DFT results

Compound  Space group  System  Method  Remark  Result
Zn2SeTe  P3m1  +2% biaxial strain in (10-10), no Poisson relaxation  PBE  -  average nearest-neighbor distance ⟨d_NN⟩ 2.567 Å; shortest Te nearest-neighbour distance 2.651 Å; longest Te bond length in the first coordination shell 2.724 Å
InScAl2N4  P3m1  +1% isotropic strain within the (10-10) plane  HSE06  doubtful: it includes the strain energy of another functional's geometry  strain-induced change in total energy 6.935 meV/atom
SrAl2HfO6  R32  -  PBE  -  average electron effective mass 0.62 m₀
CaPb2Sb2  P-3m1  -  PBEsol  -  calculated density 7.033 g/cm³; average nearest-neighbor distance ⟨d_NN⟩ 3.186 Å; unit-cell parameter a 5.280 Å; c 6.827 Å; average of the 4 shortest interatomic distances from the Pb site 3.144 Å
CuInAl  F-43m  fixed AuInAl cell  SevenNet-0 (machine-learned potential)  without LO-TO splitting  top zone-centre optical mode 132 cm⁻¹
MoSe2 (molybdenum(IV) selenide)  -  nanosheet, fixed NbSe2 cell  PET-OMat-S (machine-learned potential)  -  frequency of the lowest Γ-point optical mode (negative values denote imaginary frequencies) 152.5 cm⁻¹
RhIrO4  Cmmm  +1.6% axial strain in the [001] direction  PBEsol  -  longest Rh bond length in the first coordination shell 1.993 Å; average strain perpendicular to the loading direction -0.537 %
Co4GeSi3  R3  +0.5% axial strain in the [0001] direction  PBE  -  theoretical band gap 0.00 eV
Sr2CrReO6  Fm-3m  -  PBE  doubtful  density of states within about 0.2 eV of the Fermi energy 0.240 states/eV per atom; spin polarization P close to the Fermi level -99.63 %; maximum spin magnetic moment on a single atom 1.926 Bohr magnetons
Ca6RhCr3O12  R-3  -  r2SCAN  -  theoretical E_g sampled on the k-grid (possibly larger than the full-zone gap, set to 0 when less than 0.1 eV) 1.88 eV
Cr5P4I4  P3m1  +3% biaxial strain in the (0001) plane  PBEsol  -  ε_⊥ (normal to the (0001) plane) -2.139 %
GeSi11  R3  -  LDA  -  V/N 19.8 Å³ per atom